Computed values

r2SCAN meta-GGA run on Rh2CuGe (space group Fm-3m) finished: unit cell dimension a = 5.932 Å
HSE06 hybrid DFT run on HgZn2SSe2 (space group Imm2) finished: unit cell dimension a = 4.051 Å, lattice constant b = 4.080 Å, cell parameter along the c axis = 17.42 Å, density ρ = 6.014 g cm⁻³, ⟨dNN⟩ = 2.456 Å, min. internuclear distance = 2.383 Å
HSE06 hybrid DFT run on Cd3Sn3WO12 (space group R3) finished: unit cell dimension a = 9.474 Å, cell parameter along the c axis = 8.962 Å
r2SCAN meta-GGA run on La4Cu3S4O4 (space group Fmm2) finished: unit cell dimension a = 8.008 Å, lattice constant b = 8.008 Å, cell parameter along the c axis = 16.64 Å
r2SCAN meta-GGA run on PbCd2Te3 (space group Pmn21) finished: unit cell dimension a = 4.602 Å, lattice constant b = 15.93 Å, cell parameter along the c axis = 6.291 Å
r2SCAN meta-GGA run on Ag3Cu2InSn2 (space group Pm), Au at the Ag position (Au_Ag) (next to 2 Ag, 4 Cu, 2 In and 3 Sn), 1 in 12 finished: unit cell dimension a = 5.986 Å, lattice constant b = 4.310 Å, cell parameter along the c axis = 5.885 Å, relative change in mean atomic volume = 1.016 %
r2SCAN meta-GGA run on ordered AlAs0.5Sb0.5 (space group R-3m) finished: unit cell dimension a = 3.796 Å, cell parameter along the c axis = 19.91 Å
r2SCAN meta-GGA run on K2N2F (space group P-1), C at the N position (C_N), 1 in 14 finished: unit cell dimension a = 3.825 Å, lattice constant b = 3.979 Å, cell parameter along the c axis = 7.254 Å, average distance from the dopant site to its nearest neighbor = 1.171 Å, relative change in mean atomic volume = 1.647 %
r2SCAN meta-GGA run on Ba3La4O9 (space group R3), Br at the O position (Br_O) (site 3 of 3), 1 in 18 finished: unit cell dimension a = 6.437 Å, cell parameter along the c axis = 27.46 Å, average bond length at the dopant site (4 nearest neighbors) = 3.147 Å, relative change in mean atomic volume = 3.300 %
DFT (PBEsol) run on GdAuCu4 (space group F-43m) finished: unit cell dimension a = 7.040 Å; vs lab value: a = 7.138 Å (AuBe5 type, 298 K, annealed at 500 C, value read from a graph, X-ray powder diffraction)
r2SCAN meta-GGA run on Sr2Pt3ZnGe4 (space group P-4m2), Co substituting for Pt (4-fold site), 6.67% Co finished: unit cell dimension a = 4.396 Å, cell parameter along the c axis = 10.16 Å, average bond length at the dopant site (4 nearest neighbors) = 2.410 Å, relative change in mean atomic volume = -0.603 %
r2SCAN meta-GGA run on LiBa2AlS4 (space group P21/m), Cl at the S position (Cl_S) (site 1 of 3), 1 in 16 finished: unit cell dimension a = 7.275 Å, lattice constant b = 6.982 Å, cell parameter along the c axis = 8.223 Å, average bond length at the dopant site (2 nearest neighbors) = 2.602 Å, relative change in mean atomic volume = 0.201 %
r2SCAN meta-GGA run on WNi3Ga2 (space group P4/mmm) finished: unit cell dimension a = 2.735 Å, cell parameter along the c axis = 9.846 Å, density ρ = 11.26 g cm⁻³, ⟨dNN⟩ = 2.512 Å, average bond length from W to its 12 closest atoms = 2.667 Å
r2SCAN meta-GGA run on VTaO4 (space group I41md), Zr at the Ta position (Zr_Ta), 1 in 6 finished: unit cell dimension a = 6.612 Å, cell parameter along the c axis = 6.072 Å, average bond length at the dopant site (6 nearest neighbors) = 2.091 Å, relative change in mean atomic volume = 0.223 %
r2SCAN meta-GGA run on Mg2Ir2Al (space group Immm) finished: unit cell dimension a = 3.857 Å, lattice constant b = 5.590 Å, cell parameter along the c axis = 7.777 Å, density ρ = 9.111 g cm⁻³, ⟨dNN⟩ = 2.577 Å, min. internuclear distance = 2.450 Å
r2SCAN meta-GGA run on MgCdZn2O4 (space group Amm2), Ni at the Zn position (Ni_Zn), 1 in 8 finished: unit cell dimension a = 3.306 Å, lattice constant b = 7.873 Å, cell parameter along the c axis = 8.270 Å, average bond length at the dopant site (4 nearest neighbors) = 1.981 Å, relative change in mean atomic volume = -0.289 %
r2SCAN meta-GGA run on Bi2Ge3O9 (space group P63/m), P at the O position (P_O) (next to 1 Ge), 1 in 18 finished: unit cell dimension a = 7.119 Å, cell parameter along the c axis = 10.19 Å, average distance from the dopant site to its nearest neighbor = 2.249 Å, relative change in mean atomic volume = 5.653 %
HSE06 hybrid DFT run on Fr4AuBr3 (space group Cmmm) finished: unit cell dimension a = 10.63 Å, lattice constant b = 15.02 Å, cell parameter along the c axis = 5.307 Å
r2SCAN meta-GGA run on Ta5Cu4Ge4 (space group P-1) finished: unit cell dimension a = 3.666 Å, lattice constant b = 7.476 Å, cell parameter along the c axis = 7.476 Å
r2SCAN+D3(BJ) run on Hf2ZrTaS8 (space group P2/m), La substituting for Hf (site 1 of 2), 1 in 4 finished: unit cell dimension a = 6.357 Å, lattice constant b = 3.654 Å, cell parameter along the c axis = 11.47 Å, average bond length at the dopant site (6 nearest neighbors) = 2.753 Å, relative change in mean atomic volume = 2.784 %
r2SCAN meta-GGA run on PtAg2Cu4 (space group R3m) finished: unit cell dimension a = 2.722 Å, cell parameter along the c axis = 45.32 Å, density ρ = 11.39 g cm⁻³, ⟨dNN⟩ = 2.602 Å, min. internuclear distance = 2.495 Å
DFT (PBEsol) run on KH2N (space group P21212) finished: unit cell dimension a = 4.596 Å, lattice constant b = 5.264 Å, cell parameter along the c axis = 4.170 Å, density ρ = 1.815 g cm⁻³, ⟨dNN⟩ = 1.442 Å, min. internuclear distance = 1.036 Å; vs lab value: KH2N (P21/m): density = 1.64 g/cm³ (298 K)
r2SCAN+rVV10 run on skippenite (Bi2Se2Te) (space group R-3m), Sc substituting for Bi, 1 in 14 finished: unit cell dimension a = 4.220 Å, cell parameter along the c axis = 29.77 Å, average bond length at the dopant site (6 nearest neighbors) = 2.864 Å, relative change in mean atomic volume = -0.898 %
r2SCAN meta-GGA run on YAgAl (space group P3m1) finished: unit cell dimension a = 4.608 Å, cell parameter along the c axis = 7.051 Å